First-principles data

compound  space group  method  remark  ΔE_mix vs. P-4 CuAlSeS and P-4 CuAlTeS [meV per atom]
ordered CuAlTe0.75Se0.25S  P1  HSE06 hybrid DFT  doubtful: it includes the strain energy of another functional's geometry  4.876
ordered CuAlTe0.5Se0.5S  P1  DFT-LDA  doubtful: it includes the strain energy of another functional's geometry  3.757